DFT results

| formula | symmetry | case | method | remark | result |
|---|---|---|---|---|---|
| amorphous In-Ga-Zn oxide (In:Ga:Zn = 3:1:1) | - | In atom (bonded to 6 O at 2.06 to 2.46 Å), defect-free, quenched sample 6 | r²SCAN with semicore states | such values missed their lab check, which had only other elements; a learned potential made the glass | nuclear quadrupole interaction constant C_Q(¹¹⁵In) -279 MHz |
| Ni | Fm-3m | free-standing 1.84 nm thick (110) film, 15 atomic layers | DFT-PBEsol | - | separation of atomic planes 1 and 2 from the top after relaxation 1.099 angstrom; separation of atomic planes 2 and 3 from the top after relaxation 1.260 angstrom; separation of atomic planes 3 and 4 from the top after relaxation 1.226 angstrom |